At the HSE06 hybrid DFT level, NbMoSi2C4 [P3m1] (P3m1 order with 30% unlike pairs) (remark: doubtful: the average over energy may be far from the value at the Fermi level itself, and can even change the other way) shows a density of states within about 0.4 eV of the Fermi level of 0.316 states/eV per atom.

According to DFT-LDA, CoIrSb2O8 [P-1, #2] (biaxially strained by -0.75% in the (010) plane) has a density of states within about 0.4 eV of the Fermi level of 0.487 states/eV per atom.

According to DFT (PBEsol), Ti5Ir6Al [Immm] has a density of states within about 0.4 eV of the Fermi level of 0.639 states/eV per atom, a shear modulus (Hill average) of 105.8 GPa, a Young's modulus (Hill average) of 278.2 GPa, a Poisson's ratio (Hill average) of 0.314, a longitudinal speed of sound in a polycrystal of 5.348 km/s and a transverse speed of sound in a polycrystal of 2.785 km/s.

According to SOGGA11, Sc4Pd4SnPb [P4/mbm] has a density of states within about 0.4 eV of the Fermi level of 0.510 states/eV per atom.

At the HSE06 hybrid DFT level, Pd5Ag2Cu2Sn3 intermetallic [Imm2, #44] (-2.4% uniaxial strain parallel to [001]) shows a density of states within about 0.4 eV of the Fermi level of 0.298 states/eV per atom.

At the DFT-LDA level, In2Sb4N3P3 [P3m1] shows a density of states within about 0.4 eV of the Fermi level of 0.365 states/eV per atom.

At the r2SCAN meta-GGA level, the manganese molybdenum arsenide MnMoAs2 [Pmn21, #31] (uudd state) shows a density of states within about 0.4 eV of the Fermi level of 0.609 states/eV per atom and a largest spin moment on one atom of 3.406 μB.

According to OFR2, the tantalum titanium silicide TaTiSi4 [P2/c, #13] has a density of states within about 0.4 eV of the Fermi level of 0.289 states/eV per atom.

According to r2SCAN meta-GGA, the tantalum thallium sulfide Ta3Tl2S6 [R32, #155] has a density of states within about 0.4 eV of the Fermi level of 0.264 states/eV per atom.

At the HSE06 hybrid DFT level, Ni2PdCuIn8 [P422] shows a density of states within about 0.4 eV of the Fermi level of 0.346 states/eV per atom.

According to HISS, Sb2AsTe [C2/m] has a density of states within about 0.4 eV of the Fermi level of 0.484 states/eV per atom.

At the DFT (PBEsol) level, Zr2IrCo intermetallic [R-3m, #166] shows a density of states within about 0.4 eV of the Fermi level of 0.755 states/eV per atom, a shear modulus (Hill average) of 47.86 GPa, a Young's modulus (Hill average) of 132.0 GPa, an elastic constant C11 of 251.4 GPa, an elastic constant C12 of 151.0 GPa and an elastic constant C13 of 143.5 GPa.

At the WC level, Fe9Al8In4 intermetallic [P1, #1] (biaxially strained by +2.25% in the (100) plane) shows a density of states within about 0.4 eV of the Fermi level of 0.636 states/eV per atom, a spin polarisation near the Fermi level of -37.84 % and a largest spin moment on one atom of 2.091 μB.

At the DFT (PBEsol) level, the tantalum chromium carbide Ta4Cr3C7 [R3, #146] (120° magnetic order) shows a density of states within about 0.4 eV of the Fermi level of 0.466 states/eV per atom and a largest spin moment on one atom of 0.017 μB.

According to DFT (PBEsol), the silver manganese titanium sulfide AgMnTiS4 [Imma, #74] has a density of states within about 0.4 eV of the Fermi level of 0.495 states/eV per atom and a largest spin moment on one atom of 3.005 μB.

At the r2SCAN-L level, ordered HfTaS2.5Se1.5 [P3m1, #156] shows a density of states within about 0.4 eV of the Fermi level of 0.344 states/eV per atom.